{"compound": "F interstitial in amorphous In-Ga-Zn-O (In:Ga:Zn = 1:1:4)", "system": "averaged across sites, E_F at the CBM, relative to half the F2 energy", "method": "DD-PBE0", "remark": "a learned potential made the glass; not checked against measurements", "E_form, charge state -1 [eV]": -3.53}
{"compound": "hydroxylated α-Al2O3(0001), with 15.3 bridging OH per nm²", "system": "F atom (bonded to Hf) of intact adsorbed HfF4, coverage 0.73 per nm²", "method": "r2SCAN ΔSCF on r2SCAN+rVV10 geometries", "remark": "not checked against measurements", "F 1s core-electron binding energy shift (ΔCEBE) relative to F bound to Hf in an isolated HfF4 molecule [eV]": -5.08, "initial-state component of the F 1s binding energy shift with respect to F bound to Hf in gaseous HfF4 [eV]": -4.10, "screening contribution to the F 1s binding energy shift with respect to F bound to Hf in gaseous HfF4 [eV]": -0.98}
{"compound": "C54 titanium disilicide", "space_group": "#70", "system": "substitutional Ru on the Ti site", "method": "DFT (PBEsol)", "remark": "not checked against measurements", "algebraically smallest eigenvalue of P_ij, the elastic dipole tensor (positive if the crystal expands) [eV]": -6.1, "middle principal value of the elastic dipole tensor P_ij (positive = expands the crystal) [eV]": -5.0, "P_1 (elastic dipole principal values ordered P_1 ≥ P_2 ≥ P_3, positive for dilatation of the crystal) [eV]": -4.6}
{"compound": "reactant complex of the gas-phase ligand exchange SiH3N(CH3)2 + Al(CH3)3 → SiH2(CH3)(N(CH3)2) + AlH(CH3)2", "system": "singlet state", "method": "ωB97X-D3(BJ)", "entropy with respect to the infinitely separated reactants (298 K, 1 bar) [J/(mol K)]": -196.5, "r(N–Al) for the extra bond linking the two reactants [Å]": 2.08, "Mayer bond order of the additional N–Al bond between the two reactants": 0.41, "Hirshfeld partial charge summed over the first reactant's atoms [e]": 0.31}
{"compound": "Au", "space_group": "Fm-3m", "system": "Mg on Au's site at the intrinsic stacking fault on (111)", "method": "r2SCAN (VASP)", "remark": "not checked against measurements", "segregation energy at the site closest to the fault plane (negative = bound) [eV]": -0.010}
{"compound": "amorphous In-Zn oxide (In:Zn = 5:1)", "system": "O atom (bonded to 4 In at 2.12 to 2.22 Å), defect-free, quenched sample 1", "method": "DFT (r2SCAN)", "remark": "such values missed their lab check; a learned potential made the glass", "C_Q (e²qQ/h) of ¹⁷O [MHz]": 0.74, "η (EFG)": 0.64}
{"compound": "amorphous SiO2 surface bearing 4.1 OH groups per nm²", "system": "bis(cyclopentadienyl)dimethylhafnium adsorbed on a full inhibitor layer of trimethoxy(propyl)silane (bound by Si(nPr)(OMe)3 + H* → SiC5H13O2* + CH4O; 2.8 per nm²), less one molecule per cell,, slab cell with a surface area of 1.45 nm²", "method": "transition-state theory on r2SCAN+rVV10", "remark": "not checked against measurements; one patch of a glass that a learned potential made; the slab has a lower form; with estimated vibrations", "Arrhenius activation energy for molecular desorption (250 °C) [eV]": 0.66, "log10 of the prefactor of molecular desorption in s⁻¹ at 250 °C": 17.8, "log10 of the molecular desorption rate constant in s⁻¹ at 150 °C": 9.9, "log10 of the molecular desorption rate constant in s⁻¹ at 250 °C": 11.5, "log10 of the molecular desorption rate constant in s⁻¹ at 350 °C": 12.5}
{"compound": "bare TiN(100) surface", "system": "reaction [C5H7O2]* + MoCp2H2 → H* + [C5H7O2]MoH(C5H5)2* (MoCp2H2 = bis(cyclopentadienyl)dihydridomolybdenum) at a full inhibitor layer of acetylacetone (enol) (bound by Hacac → C5H7O2* + ½ H2; 3.4 per nm²), less one molecule per cell,, at a gas pressure of 10 Pa, in a 1.78 nm² simulation cell", "method": "transition-state theory on optB88-vdW//r2SCAN+rVV10", "remark": "not checked against measurements; from a constrained structure, not a true saddle; the constraint may raise the top; with estimated vibrations", "lg(k/s⁻¹) for the reaction starting from the adsorbed state, 250 °C": -16.9}
{"compound": "gas-phase ligand exchange Ru(dmpd)2 + Al(CH3)3 → Ru(dmpd)(CH3) + Al(dmpd)(CH3)2", "system": "dmpd: 2,4-dimethylpentadienyl", "method": "r2SCAN-D4//ωB97X-D3(BJ)", "remark": "not checked against measurements", "H(products) − H(reactants) at 298 K [kJ/mol]": 212.8}
{"compound": "gaseous Ir(dmae)2⁺", "system": "singlet, cation of: bis(2-dimethylaminoethoxo)iridium", "method": "r2SCAN-D4//ωB97X-D3(BJ)", "electronic energy difference (triplet minus singlet) [eV]": 0.45}
{"compound": "gas-phase dissociative electron attachment e⁻ + SiH3(NMe2) → SiH2(NMe2)⁻ + H", "method": "B2GP-PLYP-D3(BJ)//ωB97X-D3(BJ)", "remark": "not checked against measurements", "thermochemical threshold E_th(0 K) [eV]": 2.70}
{"compound": "β-silicon nitride", "system": "substitutional Hg on the Si site, q = -2", "method": "DFT (r2SCAN)", "remark": "such values missed their lab check; the frozen core may make Si's shifts 10 to 20% too large", "silicon 2p initial-state chemical shift in binding energy, referenced to the perfect lattice and averaged over the 2 atoms in the lower-valued of 2 distinct sets lying 3.0 Å from the centre of the defect [eV]": -1.46, "initial-state Si 2p core-level binding energy shift relative to the pristine crystal, averaged over 2 atoms at 3.0 Å from the defect center (higher value of 2 inequivalent site types at that distance) [eV]": -1.35, "initial-state shift in Si 2p core-electron binding energy (ΔCEBE) from its perfect-crystal value, for a single atom 3.1 Å from the defect center [eV]": -1.40, "initial-state chemical shift of the Si 2p binding energy with respect to the defect-free host, averaged over 3 atoms located 3.2 Å from the center of the defect [eV]": -1.46}